Simulation summary

r²SCAN gives In (space group No. 139) a mass per unit volume of 7.276 g/cm³. When In (I4/mmm) is measured, the density is 7.3 g/cm³ (face-centred tetragonal, 293 K).
MS-B86bl gives Si2Ge3C (space group No. 44) (+0.5% biaxial strain in the (001) plane) a D(E) averaged from about 0.2 eV below to about 0.2 eV above E_F of 0.024 states/eV per atom, a strain energy of 0.574 meV per atom and an average in-plane stress (tensile positive) of 1.011 GPa.
LDA gives ScAsO4 (space group P21/c) a volume per atom of 10 Å^3/atom.
HSE gives ZrNbMo4 (space group P-3m1) (on the lattice of WNbMo4) a frequency of the lowest Γ-point optical mode (negative values denote imaginary frequencies) of 177.1 1/cm.
r²SCAN predicts that BaSrMgMoO6 (space group F-43m) has an electron band mass of 1.12 m0.
r²SCAN gives BaSrAl4S4Se4 (space group No. 21) (at 4 GPa) a volume per atom of 24 Å^3/atom.
GGA-PBEsol predicts that MgTiRuIr (space group No. 216) (+2% biaxial strain in the (111) plane) has a D(E) averaged from about 0.2 eV below to about 0.2 eV above E_F of 0.720 states/eV per atom, a Fermi velocity averaged over the Fermi surface of 4.320 10⁵ m/s, a strain energy of 11.56 meV per atom and an average in-plane stress (tensile positive) of 6.362 GPa.
r2SCAN+SOC gives CaLaRu2Sn2 (space group No. 99) (+1.5% biaxial strain in the (001) plane) a volume per atom of 25 Å^3/atom.